{"formula": "PtY6Zn5 (010)", "sg": "Cmmm, #65", "case": "d_slab = 22.3 Å", "xc": "DFT-HSE06", "DOS within ~0.2 eV of EF [states/eV per atom]": 0.579}
{"formula": "CrGaIrRu", "case": "(110) slab, thickness ~10 Å, Mo replacing the outermost Cr atoms", "xc": "v2-sregTM", "DOS within ~0.2 eV of EF [states/eV per atom]": 0.477, "near-EF spin polarization [%]": 17.02, "highest spin moment of any atom [Bohr magnetons]": 2.118}
{"formula": "MnTa4 (110)", "sg": "I4/m, #87", "case": "d_slab = 15.3 Å", "xc": "DFT-HSE06", "DOS within ~0.2 eV of EF [states/eV per atom]": 0.577}
{"formula": "Hf2Ta3", "sg": "C2/m", "case": "(001) surface, 14.5 Å film", "xc": "LDA (VWN)", "DOS within ~0.2 eV of EF [states/eV per atom]": 1.243}
{"formula": "Ni4Zn (10-11)", "sg": "R-3m, #166", "case": "d_slab = 6.5 Å", "xc": "DFT-r2SCAN", "DOS within ~0.2 eV of EF [states/eV per atom]": 0.916, "near-EF spin polarization [%]": -59.78, "highest spin moment of any atom [Bohr magnetons]": 0.921}
{"formula": "MoNb2W2 (110)", "sg": "Fmm2, #42", "case": "d_slab = 7.8 Å", "xc": "DFT-HSE06", "DOS within ~0.2 eV of EF [states/eV per atom]": 0.658}
{"formula": "SnSeTe", "sg": "C2/m", "xc": "DFT (LDA)", "DOS within ~0.2 eV of EF [states/eV per atom]": 0.457}
{"formula": "Ga4RhSc5 (101)", "sg": "P4/mmm, #123", "case": "d_slab = 12.9 Å", "xc": "DFT-PBEsol", "remark": "doubtful", "DOS within ~0.2 eV of EF [states/eV per atom]": 0.591}
{"formula": "GaIr3Zn2 (010)", "sg": "Cmmm, #65", "case": "d_slab = 19.1 Å", "xc": "DFT-r2SCAN", "DOS within ~0.2 eV of EF [states/eV per atom]": 0.458}
{"formula": "rutile VO2", "sg": "P42/mnm", "case": "(110) surface, 6.4 Å film", "xc": "DFT-r2SCAN", "DOS within ~0.2 eV of EF [states/eV per atom]": 0.158, "near-EF spin polarization [%]": 100, "highest spin moment of any atom [Bohr magnetons]": 0.905}
{"formula": "Sn3SrTi (11-20)", "sg": "P6_3/mmc, #194", "case": "d_slab = 3.5 Å", "xc": "HISS", "DOS within ~0.2 eV of EF [states/eV per atom]": 0.673}
{"formula": "AgBaSi (11-20)", "sg": "P6_3/mmc, #194", "case": "d_slab = 4.4 Å", "xc": "DFT-r2SCAN", "DOS within ~0.2 eV of EF [states/eV per atom]": 1.020}
{"formula": "Ca2Cu2Ga (010)", "sg": "C2/c, #15", "case": "d_slab = 11.1 Å", "xc": "DFT-r2SCAN", "DOS within ~0.2 eV of EF [states/eV per atom]": 0.586}
{"formula": "FeTa5 (110)", "sg": "P4/mmm, #123", "case": "d_slab = 9.0 Å", "xc": "HISS", "DOS within ~0.2 eV of EF [states/eV per atom]": 0.591, "near-EF spin polarization [%]": 1.50, "highest spin moment of any atom [Bohr magnetons]": 2.589}
{"formula": "IrSr2Zn (11-20)", "sg": "R3m, #160", "case": "d_slab = 10.8 Å", "xc": "DFT-PBEsol", "DOS within ~0.2 eV of EF [states/eV per atom]": 0.651}
{"formula": "CCoFeGe2La2 (010)", "sg": "Cm, #8", "case": "d_slab = 10.1 Å", "xc": "DFT-HSE06", "DOS within ~0.2 eV of EF [states/eV per atom]": 0.401}